DFT results

| compound | symmetry | functional | remark | mixing enthalpy with respect to Pmn21 HMgOF and Pmn21 HHgOF [meV atom⁻¹] |
|---|---|---|---|---|
| F2 H2 Hg1 Mg1 O2 | Pm | hybrid DFT (HSE06) | doubtful: it includes the strain energy of another functional's geometry | 16.85 |